Compound  Symmetry  System  Functional  Remark  Result
monoclinic gallium(III) oxide  -  chromium-for-gallium substitution, charge +2, spin 1/2, on the Ga site with 4 O at a mean 1.84 Å, about Cs symmetry, nucleus: Ga with 4 O at 1.82 to 1.92 Å, 3.06 Å from the atom with the most spin, mean of 2 alike  PBEsol on HSE06 geometries  -  CQ(⁶⁹Ga) 34.9 MHz; site spin magnetisation (Voronoi-cell integration) 0.007 electrons
wurtzite GaN  P63mc  Si on Ga's site next to a vacancy of Ga, charge 0, spin 1, about C1 symmetry, nucleus: Ga with 4 N at 1.93 to 1.95 Å, 3.89 Å from the atom with the most spin, mean of 2 alike  PBEsol on HSE06 geometries  the ground state is unsure  CQ(⁶⁹Ga) 11.0 MHz; site spin magnetisation (Voronoi-cell integration) -0.002 electrons
IGZO (InGaZnO4)  P2/m, no. 10  manganese-for-gallium substitution, Ga and Zn ordered in rows, charge +2, spin 1, about Cs symmetry, nucleus: Ga with 5 O at 1.85 to 2.09 Å, 3.35 Å from the atom with the most spin, mean of 2 alike  HSE  -  CQ(⁶⁹Ga) 31.0 MHz; EFG asymmetry parameter η 0.33; site spin magnetisation (Voronoi-cell integration) 0.001 electrons; s-orbital spin population in the atom's PAW sphere 0.001 electrons; d-orbital spin population in the atom's PAW sphere -0.001 electrons